- scheelite-type PrAsO₄: HSE06 hybrid DFT volume 12.9 Å³/atom
- CsPd5As3 [Cmcm]: r2SCAN meta-GGA volume 19.9 Å³/atom
- Zr₄NbNi₄P₄ [I4/m]: r2SCAN meta-GGA volume 14.5 Å³/atom
- AgZn₂O(BO₃) [P2₁/c]: r2SCAN meta-GGA volume 13.8 Å³/atom
- Zr₂N₂Te [P6₃/mmc]: r2SCAN meta-GGA volume 16.8 Å³/atom
- Co8Al20O [P-6m2], no spin: r2SCAN meta-GGA volume 13.3 Å³/atom
- Mg₂PdCd₂ [I4/mmm]: r2SCAN meta-GGA volume 18.7 Å³/atom
- AgGa₅O₈ [F4̄3m]: r2SCAN meta-GGA volume 10.9 Å³/atom